When polar HfO$_2$ with an O$_{3c}$ vacancy next to Ti and Y (Δμ(O) = −4.5 eV) is calculated with VASP (HSE06 single points, Freysoldt) (remark: Fermi level 2 eV below the conduction edge), the formation energy is 1.87 eV.